scheelite-type yttrium orthovanadate (#88) by rSCAN (remark: doubtful: it includes the strain energy of another functional's geometry) -> formation enthalpy -3.27 eV/atom